{"compound": "AlB2-type VB2", "space_group": "P6/mmm", "method": "r²SCAN", "remark": "not checked against measurements", "ballistic conductance per area (across the (0001) plane) [×10¹⁵ S/m²]": 1.17, "ballistic conductance per area (across the (10-10) plane) [×10¹⁵ S/m²]": 0.979, "ballistic conductance per area (across the (11-20) plane) [×10¹⁵ S/m²]": 0.983, "ballistic conductance per area (across the (10-11) plane) [×10¹⁵ S/m²]": 1.04, "ballistic conductance per area (mean over all planes) [×10¹⁵ S/m²]": 1.03}
{"compound": "F interstitial defect in amorphous Ga2O3", "system": "q = -1, fluoride, d(F–Ga) = 1.95 Å, 1.98 Å", "method": "r²SCAN", "remark": "a learned potential made the glass", "highest harmonic wavenumber of the defect's atoms, with the host held [cm-1]": 457, "Bader charge of that F [e]": -0.78}
{"compound": "SiC", "space_group": "P63mc", "system": "4H, relaxed (pure) shear in the (10-10)[-12-10] system", "method": "RPBE", "remark": "not checked against measurements", "engineering shear strain at the peak stress [%]": 28}
{"compound": "hydroxylated monoclinic HfO2(-111), with 2.3 terminal OH and 2.3 bridging OH per nm²", "system": "band of the bend of OH bonded to two Hf (the lower in wavenumber of 2 such; 2 modes per cell) at the reacting site before the step O-H* + MoO2Cl2 → O-MoO2Cl* + HCl, 1.3 nm² cell", "method": "GGA-PBEsol", "remark": "not checked against measurements", "infrared intensity (per cell, field normal to the surface) [km/mol]": 44}
{"compound": "β-Si3N4(0001) surface with 6.0 NH2 and 6.0 NH groups per nm²", "system": "N atom (in F4H2MoN; bonded to 2 H and Mo) of the adsorbed product of the step N-MoF5* + NH3 → N-MoF4(NH2)* + HF (earlier: MoF6 binds at N-H and loses F as HF), surface coverage 0.67 nm⁻²", "method": "r2SCAN ΔSCF on r2SCAN+rVV10 geometries", "remark": "not checked against measurements; the product may have lower forms; less sure, as electrons probably drifted into a level that the hole pulls down", "core-level N 1s binding-energy shift (relative to N bonded to 3 H in gaseous NH3) [eV]": -3.61, "final-state (screening) part of the N 1s shift (relative to N bonded to 3 H in gaseous NH3) [eV]": -3.12}
{"compound": "bare (100) face of TiN", "system": "trimethoxy(propyl)silane adsorbed, surface cell area 1.16 nm²", "method": "RPBE//r2SCAN+rVV10", "remark": "not checked against measurements; crowded by its periodic images", "molecular adsorption energy (negative if bound) [eV]": 0.46}
{"compound": "Si substituting for Cu at the Σ5 (310)[001] symmetric tilt grain boundary in θ-CuAl2", "system": "one solute atom per 0.91 nm²", "method": "RPBE", "remark": "not checked against measurements", "Rice-Wang change in the work of separation per solute atom (negative if embrittling) (solute at its most stable site on either fracture surface) [eV]": -0.75}
{"compound": "MoHF4/Mo(110)", "method": "r2SCAN+rVV10//rev-vdW-DF2", "remark": "the same calculation in rev-vdW-DF2 missed its lab check; some starts fell apart, so it may be short-lived", "formation energy (against Mo(s), HF(g) and H2(g)) [eV]": -4.67}
{"compound": "the reaction CHOH* → COH* + H* on Rh(111)", "method": "harmonic transition-state theory on rev-vdW-DF2", "remark": "this method missed its lab check on barriers", "log10 of the forward rate constant in s⁻¹ (200 °C)": 13.0, "log10 of the forward rate constant in s⁻¹ (300 °C)": 13.0, "log10 of the forward rate constant in s⁻¹ (400 °C)": 13.0, "log10 of the backward rate constant in s⁻¹ (300 °C, per site at unit coverages)": 4.1}
{"compound": "low-density amorphous InGaZnO4 (5.53 g/cm³)", "system": "In atom (with a share of the trapped electrons; neighbours O at 2.14, 2.21, 2.22 and 2.56 Å; nearest metal Ga at 2.65 Å; 1.84 Å from the defect) at an O vacancy (charge 0; the missing O was bonded to 2 In and 1 Ga; nearest metals Ga at 1.8 Å, In at 1.8 Å, In at 2.7 Å, Ga at 2.9 Å and Zn at 3.3 Å)", "method": "LAK on r2SCAN geometries", "remark": "such values missed their lab check, which had only other elements; a learned potential made the glass", "quadrupole coupling C_Q of ¹¹⁵In [MHz]": -400, "field-gradient asymmetry η": 0.34}
{"compound": "acid hydrolysis of the Si–C bond in the low-k organosilicate cluster model Si(OSiH3)3-CH3 by aqueous H3O⁺", "system": "direct reaction in 1 M etchant without forming an adduct, 3 extra explicit solvent waters", "method": "LC-ωPBE-D3(BJ)/SMD//B3LYP-D4", "remark": "this method missed its lab check; probably too high, as the hydronium must stay beside the bond", "Gibbs energy barrier at 25 °C (largest rise from the reactants or any minimum reached first) [kJ/mol]": 201.2, "log10 of the Eyring rate per bond in s⁻¹ (25 °C, 1 mol/L of etchant)": -22.5}
{"compound": "amorphous Al2O3 with 7.2 OH per nm²", "system": "reaction HfCp2Cl2 → Hf(C5H5)2Cl* + Cl* (HfCp2Cl2 = dichlorobis(cyclopentadienyl)hafnium), 1.11 nm² cell, gas at 10 Pa", "method": "transition-state theory on optB88-vdW//r2SCAN+rVV10", "remark": "r2SCAN+rVV10 missed its lab check on sticking probabilities; one patch of a glass that a learned potential made; the slab has a lower form", "log10 of the rate constant of the reaction from the adsorbed state in s⁻¹ (250 °C)": 10.9}
{"compound": "wurtzite-structure AlN alloyed with In at 8.33% cation-site occupancy, In atoms filling entire columns along c", "system": "no external stress, supercell composition Al44In4N48", "method": "r2SCAN+rVV10", "static permittivity perpendicular to c (at fixed strain)": 8.08, "static permittivity along c (at fixed strain)": 9.48}
{"compound": "bare (10-10) face of AlN", "system": "O atom (bonded to C, and to Al of the surface; one of 2 alike) of intact adsorbed CO2, surface coverage 1.08 nm⁻²", "method": "HSE06 ΔSCF on r2SCAN+rVV10 geometries", "remark": "not checked against measurements", "core-level O 1s binding-energy shift (relative to O bonded to C in gaseous CO2) [eV]": -4.33}
{"compound": "bare Pt(111)", "system": "reaction Hf(NEtMe)4 → C12H31HfN4* + H* (by C-H scission; Hf(NEtMe)4 = tetrakis(ethylmethylamido)hafnium), 1.07 nm² cell", "method": "optB88-vdW//r2SCAN+rVV10", "remark": "not checked against measurements; its electronic state is in doubt", "reaction energy (from the separated reactants to the adsorbed products, with the surface annealed) [eV]": -3.46}
{"compound": "IrF6/Ir(211)", "method": "detailed balance with unit sticking on RPBE//rev-vdW-DF2", "remark": "the same calculation in rev-vdW-DF2 missed its lab check on binding energies; some starts fell apart, so it may be short-lived", "log10 of the desorption rate constant in s⁻¹ (200 °C)": -1.8, "log10 of the desorption rate constant in s⁻¹ (300 °C)": 1.3, "log10 of the desorption rate constant in s⁻¹ (400 °C)": 3.5}
{"compound": "aqueous Si(OH)2F-OSi(OH)3 + H2F3⁻ reaction (Si–O cleavage, SiO2 cluster model)", "system": "3 added explicit waters, c(etchant) = 1 mol/L, along the associative path", "method": "PBE0-D3(BJ)/SMD//B3LYP-D4", "remark": "this method missed its lab check; the change with temperature is unreliable", "log10 of the Eyring rate per bond in s⁻¹ (80 °C, 1 mol/L of etchant)": 7.1}
{"compound": "gas-phase dissociative electron attachment e⁻ + ZrCl3(SMe) → ZrCl2(SMe) + Cl⁻", "method": "CCSD(T)//ωB97X-D3(BJ)", "remark": "not checked against measurements", "thermochemical threshold energy at 0 K [eV]": 1.47}
{"compound": "wurtzite Al0.75Sc0.25N with In on 8.33% of the cation sites", "system": "stress-free, one quasi-random Al32Sc12In4N48 cell, single domain", "method": "GGA-PBEsol", "remark": "not checked against measurements", "elastic constant C11 [GPa]": 295, "elastic constant C12 [GPa]": 140, "elastic constant C13 [GPa]": 124, "elastic constant C33 [GPa]": 230, "elastic constant C44 [GPa]": 89}
{"compound": "short-circuited capacitor of tetragonal P4mm PbTiO3(001) with Ru-terminated RuAl(001) electrodes", "system": "17-cation-layer film, TiO2 termination, CsCl-structured RuAl strained to the film lattice, abrupt monodomain model", "method": "r2SCAN+rVV10", "remark": "not checked against measurements; the electrode is strained by up to 8.0%; carriers spilled into the film in r2SCAN+rVV10, so barriers and fields reflect a pinned band edge, not the interface", "out-of-plane electric field in the film (negative if it opposes the polarization) [MV/cm]": -2.9}
{"compound": "amorphous Ta2O5 with 4.7 OH per nm²", "system": "reaction Ru(tmm)(CO)3 → Ru(tmm)(CO)2* + CO (Ru(tmm)(CO)3 = tricarbonyl(trimethylenemethane)ruthenium) at a full inhibitor layer of aniline (bound by aniline + OH* → C6H6N* + H2O; 3.9 per nm²), 1.27 nm² cell", "method": "r2SCAN+rVV10", "remark": "not checked against measurements; from a constrained structure, not a true saddle; one patch of a glass that a learned potential made; the slab has a lower form", "transition-state energy (relative to the separated reactants) [eV]": 3.50, "activation barrier (from the adsorbed state) [eV]": 4.06, "shift of the transition-state energy by the inhibitor (inhibited less uninhibited surface, each at its best site) [eV]": 2.81}
{"compound": "In-Ga-Zn oxide (amorphous, 10:1:1 metal atomic ratio)", "system": "H atom (of a hydroxyl; nearest O at 0.976 and 1.89 Å; its O has Ga at 1.89 Å (which has 5 O), In at 2.18 Å (5 O)) at interstitial H (charge -1; as a hydroxyl; nearest metals Zn at 2.3 Å, Ga at 2.4 Å, In at 2.6 Å, In at 2.6 Å and In at 2.9 Å)", "method": "HSE06 on r2SCAN geometries", "remark": "such values missed their lab check, which had only other elements; a learned potential made the glass; it may ionize in a larger cell; metals trap two of the electrons, and in HSE06 such forms are almost never as stable as charge +1; includes a lasting rearrangement of the glass", "quadrupole coupling C_Q of ²H [MHz]": 0.260, "field-gradient asymmetry η": 0.09}
{"compound": "LiCaPb", "space_group": "P-6m2", "system": "r2SCAN-relaxed structure", "method": "GGA-PBEsol", "ballistic conductance per area (across the (0001) plane) [×10¹⁵ S/m²]": 0.199, "ballistic conductance per area (across the (10-10) plane) [×10¹⁵ S/m²]": 0.213, "ballistic conductance per area (across the (11-20) plane) [×10¹⁵ S/m²]": 0.219, "ballistic conductance per area (across the (10-11) plane) [×10¹⁵ S/m²]": 0.216}
{"compound": "the gas-phase ion-pair formation e⁻ + HfF3(NH3) → HfF2(NH3)⁺ + F⁻ + e⁻", "method": "r2SCAN-D4//ωB97X-D3(BJ)", "remark": "not checked against measurements", "thermochemical threshold energy at 0 K [eV]": 9.40}
{"compound": "(Zn, Si) co-doped layered hexagonal AlN with 8.33% Zn and 8.33% Si on the cation sites, layers held flat", "system": "in-plane cell vectors of the wurtzite phase's (0001) plane scaled by +1% biaxial strain, one special quasi-random Al40Zn4Si4N48 cell", "method": "r2SCAN+rVV10", "effective coordination number of N": 3.6, "mean bond length of N [Å]": 1.838}
{"compound": "AlCl3 adsorbed on Ru(0001) bearing a monolayer H overlayer in fcc hollows", "system": "molecular adsorption, coverage 0.99 nm⁻²", "method": "r2SCAN+rVV10", "remark": "not checked against measurements", "adsorption energy (against half a free Al2Cl6 molecule) [eV]": -0.03}
{"compound": "GaN", "space_group": "P63mc", "system": "Mn on Ga's site at the threading screw (c-type) dislocation, Burgers vector [0001], line along [0001], lowest core structure found, one defect per 10.4 Å of line", "method": "r²SCAN", "remark": "this method missed its lab check in Si", "binding energy to the dislocation (positive if they attract, Fermi level 1.02 eV above the valence band) [eV]": 2.09, "binding energy to the dislocation (positive if they attract, Fermi level 2.25 eV above the valence band) [eV]": 1.09}
{"compound": "In-Ga-Zn oxide (amorphous, 4:2:3 metal atomic ratio)", "system": "In atom (bonded to 6 O; 3.85 Å from the defect) at an O vacancy (charge +2; the missing O was bonded to 3 In and 1 Ga; nearest metals In at 2.0 Å, In at 2.4 Å, In at 2.7 Å, Ga at 2.9 Å and In at 3.2 Å)", "method": "r²SCAN", "remark": "such values missed their lab check, which had only other elements; a learned potential made the glass", "quadrupole coupling C_Q of ¹¹⁵In [MHz]": -159, "field-gradient asymmetry η": 0.70}
{"compound": "surface reaction Al(CH3CH(CH2)CH3)3I(ads) → Al(CH3CH(CH2)CH3)2I(ads) + CH3CH(CH2)CH3(ads) on aluminum-terminated Al3Ti(110)", "method": "harmonic transition-state theory on RPBE//rev-vdW-DF2", "log10 of the forward rate constant in s⁻¹ (200 °C)": -1.8, "log10 of the forward rate constant in s⁻¹ (300 °C)": 0.6, "log10 of the forward rate constant in s⁻¹ (400 °C)": 2.2, "log10 of the backward rate constant in s⁻¹ (300 °C, per site at unit coverages)": -0.9}
{"compound": "gaseous AlBr3", "system": "name: aluminium tribromide", "method": "ωB97M-V//ωB97X-D3(BJ)", "change in the cation's energy on relaxing from the neutral's geometry [eV]": -0.49, "change in the anion's energy on relaxing from the neutral's geometry [eV]": -1.18}
{"compound": "bixbyite In2O3", "system": "Br(O) center, charge +1, atom: O with 4 In at 2.07 to 2.24 Å, 4.4 Å from the defect", "method": "HSE06 ΔSCF on r2SCAN geometries", "remark": "such values missed their lab check", "core-level O 1s binding-energy shift (relative to the perfect crystal) [eV]": 0.70}
{"compound": "c-Si", "system": "Fe(i)-H(i) associate, charge 0, spin 3/2, about Cs symmetry, nucleus: Si with 4 Si at 2.36 to 2.39 Å, 2.94 Å from the atom with the most spin", "method": "PBEsol on HSE06 geometries", "remark": "the isotropic part lacks core polarization", "isotropic ²⁹Si hyperfine coupling a [MHz]": -14.0, "axial ²⁹Si hyperfine coupling b (A∥ = a + 2b) [MHz]": -0.82}